{"compound": "CrB-type SiY", "method": "r2SCAN+rVV10, from the Fermi surface", "mean plasma frequency [eV]": 3.85}
{"compound": "Ra2Al", "space_group": "C2/m", "method": "r2SCAN, from the Fermi surface", "mean plasma frequency [eV]": 2.09}
{"compound": "NiV3Zr2", "space_group": "No. 194", "method": "r2SCAN, from the Fermi surface", "mean plasma frequency [eV]": 2.50}
{"compound": "InN2Zr3", "space_group": "No. 194", "method": "r2SCAN, from the Fermi surface", "mean plasma frequency [eV]": 2.67}
{"compound": "Ag8Al4La", "space_group": "No. 139", "method": "r2SCAN, from the Fermi surface", "mean plasma frequency [eV]": 4.52}
{"compound": "NiPdTe", "space_group": "Pnma", "method": "r2SCAN+rVV10, from the Fermi surface", "mean plasma frequency [eV]": 3.57}
{"compound": "Sc2ZrN3", "space_group": "Immm", "method": "r2SCAN, from the Fermi surface", "mean plasma frequency [eV]": 5.46}
{"compound": "BiIn2Te3", "space_group": "Immm", "method": "r2SCAN+rVV10, from the Fermi surface", "mean plasma frequency [eV]": 4.30}